formula  space group  theory  result  lab value
trigonal HfNb2C3  P-3m1  DFT (r2SCAN)  D_calc 9.52 g/cm3; decomposition energy ΔE_d (compound minus competing phases) -4 meV/atom; cohesive energy 7.82 eV atom⁻¹; density of states at the Fermi level 0.25 per eV per atom  -
tetragonal MgCoMnF6  P4_2nm  r2SCAN+U  D_calc 3.91 g/cm3; decomposition energy ΔE_d (compound minus competing phases) 6 meV/atom  -
trigonal GaSCl  P3m1  r2SCAN+rVV10  D_calc 3.26 g/cm3; decomposition energy ΔE_d (compound minus competing phases) -29 meV/atom; cohesive energy 3.56 eV atom⁻¹  -
hexagonal TlAu3Ga2O6  P6_3/mcm  DFT (r2SCAN)  D_calc 10.73 g/cm3; decomposition energy ΔE_d (compound minus competing phases) 58 meV/atom; cohesive energy 3.95 eV atom⁻¹  -
Sc4O3N  R-3m  DFT (r2SCAN)  D_calc 4.53 g/cm3; decomposition energy ΔE_d (compound minus competing phases) 48 meV/atom; cohesive energy 6.62 eV atom⁻¹; density of states at the Fermi level 0.33 per eV per atom  -
monoclinic Tl8YBi7O16  P2  DFT (r2SCAN)  D_calc 8.24 g/cm3; decomposition energy ΔE_d (compound minus competing phases) 84 meV/atom; cohesive energy 3.76 eV atom⁻¹  -
tetragonal ScZr2N3  P4/nmm  DFT (r2SCAN)  D_calc 6.30 g/cm3; decomposition energy ΔE_d (compound minus competing phases) 15 meV/atom; cohesive energy 7.00 eV atom⁻¹; density of states at the Fermi level 0.26 per eV per atom  -
WMnB2  Amm2  DFT (r2SCAN)  D_calc 11.30 g/cm3; decomposition energy ΔE_d (compound minus competing phases) -11 meV/atom; cohesive energy 6.33 eV atom⁻¹; density of states at the Fermi level 0.20 per eV per atom  -
triclinic KNa4Ca4(AsO4)4F  P1  DFT (r2SCAN)  D_calc 3.57 g/cm3; decomposition energy ΔE_d (compound minus competing phases) 19 meV/atom; cohesive energy 4.70 eV atom⁻¹  -
orthorhombic Y3Te5  Pmmm  r2SCAN+rVV10  D_calc 6.12 g/cm3; decomposition energy ΔE_d (compound minus competing phases) 153 meV/atom; cohesive energy 4.62 eV atom⁻¹; density of states at the Fermi level 0.20 per eV per atom  -
orthorhombic ordered In0.5Ga0.5As0.5P0.5  Pmm2  DFT (r2SCAN)  D_calc 4.99 g/cm3; decomposition energy ΔE_d (compound minus competing phases) 54 meV/atom; cohesive energy 3.27 eV atom⁻¹  -
monoclinic YTa2O5N  P2_1  DFT (r2SCAN)  D_calc 8.20 g/cm3; decomposition energy ΔE_d (compound minus competing phases) 52 meV/atom; cohesive energy 7.39 eV atom⁻¹  -
Mo3O3N  P63/m  DFT (PBEsol)  D_calc 6.99 g/cm3; decomposition energy ΔE_d (compound minus competing phases) 132 meV/atom; density of states at the Fermi level 0.48 per eV per atom  -
trigonal Ti6Sn2C  P-3m1  DFT (r2SCAN)  D_calc 6.01 g/cm3; cohesive energy 5.21 eV atom⁻¹; density of states at the Fermi level 0.54 per eV per atom  -
triclinic Mg5Al6O14  P1  DFT (r2SCAN)  D_calc 3.60 g/cm3; cohesive energy 5.94 eV atom⁻¹  -
monoclinic Bi2HgS4  C2/m  r2SCAN+D4  D_calc 6.91 g/cm3  Bi2HgS4 (grumiplucite, C2/m): density = 7.02 g/cm³ (calculated from X-ray cell)